an isolated pair of neutral Sn and W atoms (lowest electronic state found, positive if the W end is positive) was studied in scalar-relativistic r2SCAN, where its dipole moment (1.5 Å apart) equals 0.05 D, its dipole moment (1.6 Å apart) equals 0.53 D, its dipole moment (1.8 Å apart) equals 1.21 D, its dipole moment (2 Å apart) equals 1.59 D, its dipole moment (2.2 Å apart) equals 1.83 D and its dipole moment (2.4 Å apart) equals 1.92 D.

The reaction OH(surface) + 1/2 Cl2(g) → Cl(surface) + 1/2 O2(g) + 1/2 H2(g) on α-cristobalite SiO2(101) (4.9 single silanols nm⁻²) following replacement of 2.5 OH nm⁻² by Cl (1.63 nm² slab cell) was studied in r2SCAN+rVV10 (remark: not checked against measurements), where its mean reaction energy (from zero up to this coverage) equals 1.71 eV.

gaseous SiF2(OSiMe3) (name: difluoro(trimethylsiloxo)silicon) was studied in binary-encounter-Bethe (BEB) theory on Hartree-Fock orbitals with an ωB97M-V threshold (remark: not checked against measurements), where its total electron-impact ionization cross section at 10 eV equals 0.0781 Å², its total electron-impact ionization cross section at 12 eV equals 0.259 Å², its total electron-impact ionization cross section at 15 eV equals 1.07 Å², its total electron-impact ionization cross section at 20 eV equals 4.18 Å², its total electron-impact ionization cross section at 30 eV equals 9.65 Å² and its total electron-impact ionization cross section at 50 eV equals 14.7 Å².

the dissociative attachment process e + ReO3F → F⁻ + ReO3 in the gas phase was studied in r2SCAN-D4//ωB97X-D3(BJ) (remark: not checked against measurements), where its thermochemical threshold energy at 0 K equals 2.36 eV.

Within r2SCAN with semicore states, an O atom (bonded to 2 In, 1 Ga and 1 Zn at 1.92 to 2.37 Å) in amorphous mixed oxide of indium, gallium and zinc in the atomic proportions 3:1:2 (quenched sample no. 5, free of defects) (remark: such values missed their lab check; a learned potential made the glass) is found to have a quadrupole coupling C_Q of ¹⁷O of 2.33 MHz.

An O atom (bonded to 1 Ga and 3 Zn; 2.98 Å from the defect) at an O vacancy (charge 0; the missing O was bonded to 4 Zn; nearest metals Zn at 1.6 Å, Zn at 1.7 Å, Zn at 1.8 Å, Zn at 1.9 Å and Zn at 2.7 Å) in amorphous mixed oxide of indium, gallium and zinc in the atomic proportions 1:3:6 was studied in HSE06 on r2SCAN geometries (remark: such values missed their lab check; a learned potential made the glass), where its quadrupole coupling C_Q of ¹⁷O equals 2.93 MHz.

Within rev-vdW-DF2//r2SCAN+rVV10, the reaction O-H* + Hf(MeCp)2Me(OMe) → O-Hf(MeCp)2Me* + MeOH (Hf(MeCp)2Me(OMe) = methoxo(methyl)bis(methylcyclopentadienyl)hafnium) on OH-covered Cu2O(100) (5.6 bridging OH per nm²), a model for native Cu oxide (in-plane cell area 1.43 nm²) (remark: r2SCAN+rVV10 missed its lab check on barriers) is found to have an activation barrier (from the adsorbed state) of 0.70 eV and a transition-state energy (relative to the separated reactants) of -0.23 eV.

One HF molecule in organosilicate glass (SiCOH) with one methyl group to three Si (modelled as Si30C10O55H30) (at one cell's bottleneck, centred 1.83 Å from the nearest atom of the undisturbed glass, closest contact F to H 2.10 Å) was studied in rev-vdW-DF2 on r2SCAN+rVV10 geometries (remark: not checked against measurements; the glass is a bond-switching model; the gas only turns or shifts at the saddle; a lower path may be missing), where its barrier to permeation (highest point of the easiest path through the glass, relative to the free gas) equals 0.00 eV and its barrier to diffusion (highest point of the easiest path through the glass, relative to the lowest site) equals 0.45 eV.